Q: What does rVV10 give for HfWMo₂Te₈ (space group C2)?
A: The electronic DOS in a window of about ±0.4 eV centered on the Fermi energy is 0.573 states/eV per atom and the maximum zone-centre vibrational frequency of the computational cell is 237.0 cm-1.

Task: estimate the GGA-PBEsol result for BaCa₃Ir₂Ag₂N₂ (space group Fmmm).
Answer: electronic DOS in a window of about ±0.4 eV centered on the Fermi energy 0.375 states/eV per atom, Voigt–Reuss–Hill shear modulus 41.20 GPa, isotropic Young's modulus in the Voigt–Reuss–Hill (VRH) scheme 105.6 GPa, maximum zone-centre vibrational frequency of the computational cell 904.8 cm-1, formation energy referenced to the P4/mmm phases of Ba₂IrAgN and Ca₂IrAgN 45.72 meV atom⁻¹ and Poisson's ratio (Hill) 0.282

Task: estimate the r²SCAN result for Hf₂Pd₃Pt₃ (space group Fmmm).
Answer: electronic DOS in a window of about ±0.4 eV centered on the Fermi energy 0.249 states/eV per atom, maximum zone-centre vibrational frequency of the computational cell 213.7 cm-1 and formation energy referenced to the Pm3̄m phases of HfPd₃ and HfPt₃ -28.95 meV atom⁻¹

Task: estimate the vdW-DF-cx result for WMoGeSi₃ (space group P4/mmm).
Answer: electronic DOS in a window of about ±0.4 eV centered on the Fermi energy 0.143 states/eV per atom

Q: What does r2SCAN+SOC give for CaYIr₂Rh₂ (space group Imm2)?
A: The electronic DOS in a window of about ±0.4 eV centered on the Fermi energy is 0.738 states/eV per atom and the formation energy referenced to the F4̄3m phases of CaYIr₄ and CaYRh₄ is -12.09 meV atom⁻¹.

Task: estimate the HISS result for Ba₈NiPt₃ (space group R3̄m).
Answer: electronic DOS in a window of about ±0.4 eV centered on the Fermi energy 0.534 states/eV per atom and formation energy referenced to the R3̄m phases of Ba₂Pt and Ba₂Ni 1.095 meV atom⁻¹

Task: estimate the optB88-vdW result for Nb2VAu2 (space group Fmmm).
Answer: electronic DOS in a window of about ±0.4 eV centered on the Fermi energy 0.738 states/eV per atom

Task: estimate the DFT-LDA result for LiPd₂Cu₉ (space group P3̄m1).
Answer: electronic DOS in a window of about ±0.4 eV centered on the Fermi energy 0.321 states/eV per atom

Task: estimate the optB86b-vdW result for FePd₂Pt (space group Fmmm).
Answer: electronic DOS in a window of about ±0.4 eV centered on the Fermi energy 1.072 states/eV per atom, spin polarisation near the Fermi level -30.10 % and largest local magnetic moment (spin contribution) 3.177 μ_B

Task: estimate the GGA-PBEsol result for Pd2InF8 (space group C2/m) (+1% uniaxial strain along [010], other dimensions held).
Answer: electronic DOS in a window of about ±0.4 eV centered on the Fermi energy 0.269 states/eV per atom, energy relative to the unstrained structure 0.516 meV atom⁻¹ and σ_uniaxial (tensile > 0) 1.354 GPa

Task: estimate the optB86b-vdW result for theta-Al₂Cu (space group I4/mcm).
Answer: electronic DOS in a window of about ±0.4 eV centered on the Fermi energy 0.346 states/eV per atom

Q: What does HSE give for SrNiRuSiGe (space group C2221)?
A: The electronic DOS in a window of about ±0.4 eV centered on the Fermi energy is 0.260 states/eV per atom, the Voigt–Reuss–Hill shear modulus is 64.76 GPa, the isotropic Young's modulus in the Voigt–Reuss–Hill (VRH) scheme is 154.6 GPa, the maximum zone-centre vibrational frequency of the computational cell is 418.1 cm-1, the formation energy referenced to the I4̄m2 phases of SrNiRuGe₂ and SrNiRuSi₂ is -3.992 meV atom⁻¹ and the Poisson's ratio (Hill) is 0.194.

Task: estimate the r2SCAN+SOC result for Sc₈Zr₂ZnHg (space group I4/mmm).
Answer: electronic DOS in a window of about ±0.4 eV centered on the Fermi energy 1.272 states/eV per atom

Q: What does HISS give for MnGaSn (space group I4mm) (+1.5% isotropic strain within the (001) plane)?
A: The electronic DOS in a window of about ±0.4 eV centered on the Fermi energy is 0.374 states/eV per atom and the largest local magnetic moment (spin contribution) is 4.611 μ_B.

Task: estimate the r²SCAN result for TiPdSi (space group P6̄m2) (with the lattice vectors of ScPdSi).
Answer: electronic DOS in a window of about ±0.4 eV centered on the Fermi energy 0.656 states/eV per atom, intraband plasma frequency ωp (isotropic average) 2.355 eV, ωp (basal plane) 2.374 eV, ħω_p,c 2.317 eV, direction-averaged ρλ 21.13 10⁻¹⁶ Ω m² and resistivity–mean free path product in the basal plane 24.28 10⁻¹⁶ Ω m²

Task: estimate the HSE result for platinum digermanide (PtGe₂) (space group Fm3̄m) (remark: doubtful).
Answer: electronic DOS in a window of about ±0.4 eV centered on the Fermi energy 0.298 states/eV per atom

Task: estimate the GGA-PBEsol result for Ti₂CoAl₂ (space group P1̄) (remark: doubtful: it relaxed to a cell whose proportions differ from the given one's by over 8%).
Answer: electronic DOS in a window of about ±0.4 eV centered on the Fermi energy 0.939 states/eV per atom

Task: estimate the r²SCAN result for Fe3GaGe2 (space group Cmmm).
Answer: electronic DOS in a window of about ±0.4 eV centered on the Fermi energy 0.449 states/eV per atom, spin polarisation near the Fermi level -18.42 % and largest local magnetic moment (spin contribution) 2.257 μ_B

Q: What does HSE06+D3(BJ) give for NbW₃Se₇Te (space group P3m1)?
A: The electronic DOS in a window of about ±0.4 eV centered on the Fermi energy is 0.196 states/eV per atom.

Task: estimate the WC result for Sc₃GaN (space group Pm3̄m).
Answer: electronic DOS in a window of about ±0.4 eV centered on the Fermi energy 0.438 states/eV per atom

Q: What does vdW-DF2 give for Bi2Sn3P6 (space group R3m) (on the lattice of Bi2Sn3As6)?
A: The electronic DOS in a window of about ±0.4 eV centered on the Fermi energy is 0.303 states/eV per atom.

Q: What does r²SCAN give for La₆Sb₃Se₂S (space group C2/m)?
A: The electronic DOS in a window of about ±0.4 eV centered on the Fermi energy is 0.452 states/eV per atom, the maximum zone-centre vibrational frequency of the computational cell is 194.2 cm-1 and the formation energy referenced to the P4/mmm phases of La₂SbSe and La₂SbS is -0.924 meV atom⁻¹.

Q: What does r2SCAN+D4 give for famatinite (Cu₃SbS₄)?
A: The electronic DOS in a window of about ±0.4 eV centered on the Fermi energy is 0.222 states/eV per atom.

Task: estimate the GGA-PBEsol result for Ti₆AlInN₂ (space group Fm3̄m).
Answer: electronic DOS in a window of about ±0.4 eV centered on the Fermi energy 1.070 states/eV per atom, maximum zone-centre vibrational frequency of the computational cell 624.9 cm-1 and formation energy referenced to the Pm3̄m phases of Ti₃InN and Ti₃AlN 5.919 meV atom⁻¹

Q: What does r²SCAN give for molybdenum diboride (MoB₂) (space group P6₃/mmc)?
A: The electronic DOS in a window of about ±0.4 eV centered on the Fermi energy is 0.256 states/eV per atom.

Task: estimate the vdW-DF2 result for NiPt₂Co (space group P4/mmm).
Answer: electronic DOS in a window of about ±0.4 eV centered on the Fermi energy 1.318 states/eV per atom, spin polarisation near the Fermi level -59.13 % and largest local magnetic moment (spin contribution) 1.886 μ_B

Q: What does r²SCAN give for Ta₂Nb₇ (space group C2/m)?
A: The electronic DOS in a window of about ±0.4 eV centered on the Fermi energy is 1.349 states/eV per atom.

Q: What does HSE give for Sc₂TiMgN (space group P4/mmm)?
A: The electronic DOS in a window of about ±0.4 eV centered on the Fermi energy is 0.471 states/eV per atom and the maximum zone-centre vibrational frequency of the computational cell is 513.5 cm-1.

Task: estimate the HSE result for Hf₂V₄CN₅ (space group P3m1).
Answer: electronic DOS in a window of about ±0.4 eV centered on the Fermi energy 0.408 states/eV per atom

Q: What does GGA-PBEsol give for Fe₃Ni₂ (space group I4/mmm)?
A: The electronic DOS in a window of about ±0.4 eV centered on the Fermi energy is 0.917 states/eV per atom, the spin polarisation near the Fermi level is -5.48 %, the maximum zone-centre vibrational frequency of the computational cell is 322.1 cm-1 and the largest local magnetic moment (spin contribution) is 2.553 μ_B.
Experimentally, Fe0.6Ni0.4 (alloy, Fm-3m) has an ordered moment of 2.44 μB (polycrystal, for Fe, 298 K, disordered, neutron scattering).

Task: estimate the DFT-LDA result for CaYRh₄ (space group F4̄3m).
Answer: electronic DOS in a window of about ±0.4 eV centered on the Fermi energy 0.888 states/eV per atom

Q: What does AM05 give for WAlS₃O (space group P1̄)?
A: The electronic DOS in a window of about ±0.4 eV centered on the Fermi energy is 0.339 states/eV per atom.